DFT results

PBEsol on r²SCAN geometries gives glide on (101̄0) with slip vector 1/3[1̄21̄0] in GaN [No. 186] (glide-plane interlayer distance 1.82 Å, biaxially stretched by 2% parallel to the slip plane) (remark: not checked against measurements) a unstable stacking fault energy (relaxed only along the normal) of 2494 mJ/m². LDA on r²SCAN geometries gives [001](110) slip in CuZn [No. 221] (remark: not checked against measurements) a unstable stacking fault energy (also relaxed sideways) of 440 mJ/m². r2SCAN meta-GGA gives glide on (111) with slip vector 1/2[11̄0] in Pb [No. 225] (remark: not checked against measurements) a unstable stacking fault energy (relaxed only along the normal) of 106 mJ/m², a fraction of the slip at the energy's maximum (relaxed only along the normal) of 0.5 and a greatest restoring stress (relaxed only along the normal) of 1.04 GPa. PBEsol on r²SCAN geometries predicts that glide on (111) with slip vector 1/6[112̄] in AlAs [No. 216] (glide set, free-hole concentration of 2×10²⁰ cm⁻³) (remark: not checked against measurements) has a unstable stacking fault energy (relaxed only along the normal) of 1199 mJ/m² and a fault energy after the whole slip (relaxed only along the normal) of 16.7 mJ/m². r2SCAN meta-GGA predicts that slip by 1/3[1-100] on (0001) in AlN [P63mc] (in the glide set, with 2×10²⁰ free electrons per cm³) (remark: not checked against measurements) has a unstable stacking fault energy (relaxed only along the normal) of 2449 mJ/m², a fraction of the slip at the energy's maximum (relaxed only along the normal) of 0.5, a greatest restoring stress (relaxed only along the normal) of 42.74 GPa and a fault energy after the whole slip (relaxed only along the normal) of 172 mJ/m². r2SCAN meta-GGA gives glide on (111) with slip vector 1/2[11̄0] in ZnTe [No. 216] (shuffle set, free-electron concentration of 2×10²⁰ cm⁻³) (remark: not checked against measurements) a unstable stacking fault energy (relaxed only along the normal) of 724 mJ/m², a fraction of the slip at the energy's maximum (relaxed only along the normal) of 0.5 and a greatest restoring stress (relaxed only along the normal) of 5.58 GPa. PBEsol on r²SCAN geometries gives glide on (0001) with slip vector 1/3[11̄00] in Sc [No. 194] (remark: not checked against measurements) a unstable stacking fault energy (relaxed only along the normal) of 238 mJ/m² and a fault energy after the whole slip (relaxed only along the normal) of 168 mJ/m². HSE06 on r²SCAN geometries gives glide on (111) with slip vector 1/6[112̄] in SiC [No. 216] (glide set, 3% compressive strain normal to the slip plane, including the work done against the constant normal stress) (remark: not checked against measurements) a unstable stacking fault energy (relaxed only along the normal) of 3372 mJ/m² and a fault energy after the whole slip (relaxed only along the normal) of 29.8 mJ/m². r2SCAN meta-GGA gives glide on (110) with slip vector 1/2[11̄1] in RuAl [No. 221] (εzz = +3% (z ∥ plane normal), enthalpy at the corresponding fixed σzz) (remark: not checked against measurements; this method probably overstates the magnetism) a unstable stacking fault energy (relaxed only along the normal) of 908 mJ/m², a fraction of the slip at the energy's maximum (relaxed only along the normal) of 0.5, a greatest restoring stress (relaxed only along the normal) of 11.53 GPa and a fault energy after the whole slip (relaxed only along the normal) of 446 mJ/m². PBEsol on r²SCAN geometries predicts that [001](110) slip in GeO₂ [No. 136] (interplanar spacing 0.70 Å at the slip plane) (remark: not checked against measurements) has a unstable stacking fault energy (also relaxed sideways) of 1865 mJ/m². LDA on r²SCAN geometries gives glide on (0001) with slip vector 1/3[21̄1̄0] in Ru [No. 194] (remark: not checked against measurements) a unstable stacking fault energy (relaxed only along the normal) of 1662 mJ/m². r2SCAN meta-GGA gives slip by [0001] on (10-10) in BN [P63mc] (between atomic planes 1.47 Å apart) (remark: not checked against measurements; the true top may lie between two points; the crystal came apart on this path, so it's no barrier to slip) a unstable stacking fault energy (relaxed only along the normal) of 8531 mJ/m², a fraction of the slip at the energy's maximum (relaxed only along the normal) of 0.38 and a greatest restoring stress (relaxed only along the normal) of 136.98 GPa. r2SCAN meta-GGA predicts that glide on (112) with slip vector 1/2[111̄] in CoAl [No. 221] (remark: not checked against measurements) has a unstable stacking fault energy (relaxed only along the normal) of 1667 mJ/m², a fraction of the slip at the energy's maximum (relaxed only along the normal) of 0.52, a greatest restoring stress (relaxed only along the normal) of 22.01 GPa and a fault energy after the whole slip (relaxed only along the normal) of 1663 mJ/m². LDA on r²SCAN geometries gives glide on (001) with slip vector 1/2[110] in Ir₃Ta [No. 221] (interplanar spacing 1.95 Å at the slip plane) (remark: not checked against measurements) a unstable stacking fault energy (relaxed only along the normal) of 2081 mJ/m² and a fault energy after the whole slip (relaxed only along the normal) of 645 mJ/m². LDA on r²SCAN geometries predicts that glide on (0001) with slip vector 1/3[112̄0] in HfB₂ [No. 191] (interplanar spacing 1.74 Å at the slip plane) (remark: not checked against measurements) has a unstable stacking fault energy (also relaxed sideways) of 3308 mJ/m². PBEsol on r²SCAN geometries gives glide on (0001) with slip vector 1/3[21̄1̄0] in CdSe [No. 186] (shuffle-type slip plane) (remark: not checked against measurements) a unstable stacking fault energy (also relaxed sideways) of 398 mJ/m². r2SCAN meta-GGA gives slip by 1/6[11-2] on (111) in ZnSe [F-43m] (in the glide set, under 3% compressive strain along the plane's normal, counting the work against that constant stress) (remark: not checked against measurements) a unstable stacking fault energy (relaxed only along the normal) of 822 mJ/m², a fraction of the slip at the energy's maximum (relaxed only along the normal) of 0.5, a greatest restoring stress (relaxed only along the normal) of 11.79 GPa and a fault energy after the whole slip (relaxed only along the normal) of 29.1 mJ/m². r2SCAN meta-GGA predicts that glide on (110) with slip vector 1/2[11̄1] in NiAl [No. 221] (εzz = +3% (z ∥ plane normal), enthalpy at the corresponding fixed σzz) (remark: not checked against measurements; the energy rises all the way to the end) has a unstable stacking fault energy (also relaxed sideways) of 676 mJ/m² and a fraction of the slip at the energy's maximum (also relaxed sideways) of 1. PBEsol on r²SCAN geometries gives glide on (111) with slip vector 1/2[11̄0] in Pd [No. 225] (remark: not checked against measurements) a unstable stacking fault energy (relaxed only along the normal) of 570 mJ/m². PBEsol on r²SCAN geometries gives glide on (110) with slip vector 1/2[11̄0] in AuAl₂ [No. 225] (interplanar spacing 2.13 Å at the slip plane) (remark: not checked against measurements) a unstable stacking fault energy (relaxed only along the normal) of 1358 mJ/m². PBEsol on r²SCAN geometries predicts that slip by 1/2[1-10] on (111) in Cu3Au [Pm-3m] (between atomic planes 2.09 Å apart, under 3% compressive strain along the plane's normal, counting the work against that constant stress) (remark: not checked against measurements) has a unstable stacking fault energy (also relaxed sideways) of 382 mJ/m². PBEsol on r²SCAN geometries predicts that glide on (111) with slip vector 1/2[11̄0] in GaSb [No. 216] (shuffle-type slip plane) (remark: not checked against measurements) has a unstable stacking fault energy (relaxed only along the normal) of 871 mJ/m². LDA on r²SCAN geometries predicts that [001](100) slip in RuGa [No. 221] (remark: not checked against measurements) has a unstable stacking fault energy (relaxed only along the normal) of 1332 mJ/m². RPBE on r²SCAN geometries predicts that glide on (0001) with slip vector 1/3[11̄00] in Os [No. 194] (remark: not checked against measurements) has a unstable stacking fault energy (relaxed only along the normal) of 1226 mJ/m² and a fault energy after the whole slip (relaxed only along the normal) of 730 mJ/m². r2SCAN meta-GGA gives glide on (112̄2) with slip vector 1/3[1̄1̄23] in Re [No. 194] (remark: not checked against measurements) a unstable stacking fault energy (also relaxed sideways) of 2139 mJ/m² and a fraction of the slip at the energy's maximum (also relaxed sideways) of 0.73. r2SCAN meta-GGA predicts that glide on (0001) with slip vector 1/3[21̄1̄0] in BeO [No. 186] (shuffle-type slip plane) (remark: not checked against measurements) has a unstable stacking fault energy (also relaxed sideways) of 2716 mJ/m² and a fraction of the slip at the energy's maximum (also relaxed sideways) of 0.5. PBEsol on r²SCAN geometries gives slip by 1/2[1-10] on (111) in TiAl [P4/mmm] (under 3% tensile strain along the plane's normal, counting the work against that constant stress) (remark: not checked against measurements) a unstable stacking fault energy (also relaxed sideways) of 480 mJ/m². RPBE on r²SCAN geometries gives glide on (112) with slip vector 1/2[111̄] in NiGa [No. 221] (remark: not checked against measurements; the energy rises all the way to the end) a unstable stacking fault energy (relaxed only along the normal) of 567 mJ/m². PBEsol on r²SCAN geometries predicts that [100](001) slip in PtAl₂ [No. 225] (interplanar spacing 1.48 Å at the slip plane) (remark: not checked against measurements) has a unstable stacking fault energy (relaxed only along the normal) of 1262 mJ/m². PBEsol on r²SCAN geometries predicts that glide on (111) with slip vector 1/2[11̄0] in AlSb [No. 216] (shuffle-set slip, 10×10²⁰ valence-band holes per cubic centimeter) (remark: not checked against measurements) has a unstable stacking fault energy (also relaxed sideways) of 679 mJ/m². RPBE on r²SCAN geometries gives [010](101) slip in TiSi [No. 62] (cut between planes with d = 1.02 Å, axes chosen so that a > c > b) (remark: not checked against measurements) a unstable stacking fault energy (relaxed only along the normal) of 2600 mJ/m². PBEsol on r²SCAN geometries predicts that [100](011) slip in In [No. 139] (remark: not checked against measurements) has a unstable stacking fault energy (relaxed only along the normal) of 77.9 mJ/m².